Computed values

Calculations on Ti3W2Si3 [P6_3/mcm, no. 193] with GGA-PBE yield a magnetization M of 0.00 μ_B/atom.
Calculations on LiMnPtGe [F-43m] with r²SCAN yield a magnetization M of 1.01 μ_B/atom.
With GGA-PBE, we obtain for U2Ga2Te [R-3m, no. 166] a magnetization M of 1.12 μ_B/atom.
Calculations on RbOH [I4/m, no. 87] with r²SCAN yield a magnetization M of 0.00 μ_B/atom.
With r²SCAN, we obtain for Zr3N4 [P4/mmm, no. 123] a magnetization M of 0.02 μ_B/atom.
Calculations on SnS [P63mc] with optB86b-vdW yield a magnetization M of 0.00 μ_B/atom.
With r²SCAN, we obtain for Mn2Au [I4/mmm, no. 139] a magnetization M of 0.00 μ_B/atom.
With r2SCAN+rVV10, we obtain for LaZrF7 [Pmmn, no. 59] a magnetization M of 0.00 μ_B/atom.
Calculations on KInBr2 [Fm-3m, no. 225] with r2SCAN+rVV10 yield a magnetization M of 0.00 μ_B/atom.
With r²SCAN, we obtain for CsLiFe2O4 [P21] a magnetization M of 0.00 μ_B/atom.
With HSEsol, we obtain for Na3As-type Rb3Sb a magnetization M of 0.00 μ_B/atom.
With r²SCAN, we obtain for HfReNi2B2 [P6_222, no. 180] a magnetization M of 0.00 μ_B/atom.